* breakdown of CCO already adsorbed on ruthenium (10-11) into CO* and adsorbed C: rev-vdW-DF2 (remark: not checked against measurements) surface reaction energy ΔE, each adsorbate in its own cell -0.98 eV
* Mo(110) clean surface, reaction MoCl5 → MoCl4* + Cl* (dissociative adsorption), in-plane supercell area 1.12 nm²: rev-vdW-DF2//r2SCAN+rVV10 (remark: not checked against measurements; other bonds change too) reaction energy relative to the separated reactants -7.17 eV